| Formula | Space group | System | Theory | Calculated band gap [eV] |
|---|---|---|---|---|
| RuGaGe | F-43m | - | PBEsol+DMFT | 0.00 |
| GeSiC2 | R3m | +1.2% shear strain between [1-100] and [0001] | GFN1-xTB (tight binding) | 0.65 |
| Mg2HgZn3Te6 | P3m1 | - | HSE06 | 1.38 |
| Ga3AlAs2Sb2 | R3m | -1% uniaxial strain along [1-100] | LDA | 0.00 |
| RhAlCu6 | P4/mmm | - | PBEsol | 0.00 |
| AlB2N3 | P3m1 | at 4.5 GPa | vdW-DF2 | 3.70 |
| YAuS2 | C2/m | on the lattice of YAuSe2 | mTASK | 2.96 |
| Ni5Au | P4/mmm | - | r2SCAN | 0.00 |
| Cu3TaS3Se | R3m | on the lattice of Cu3VS3Se | revPBE0 | 3.44 |
| In5AlP4Sb2 | P3m1 | +1.5% uniaxial strain along [1-100], other dimensions held | HSE06 | 0.00 |
| YZrP2 | P4/mmm | - | PBEsol | 0.00 |
| Ge6SiC | R3m | +1% uniaxial strain along [0001], other dimensions held | HSE06 | 0.00 |